First-principles data

formula & symmetry & theory & plasma frequency [eV] & rms Fermi velocity [×10⁵ m/s] & resistivity times mean free path [×10⁻¹⁶ Ω m²] & lowest plasma frequency [eV] & highest plasma frequency [eV] & resistivity times mean free path along best axis [×10⁻¹⁶ Ω m²] \\
\hline
Sc$_{3}$Rh$_{5}$B$_{2}$ & P4/mbm & r2SCAN meta-GGA & 3.71 & 4.55 & 17.7 & 2.75 & 5.11 & 10.2 \\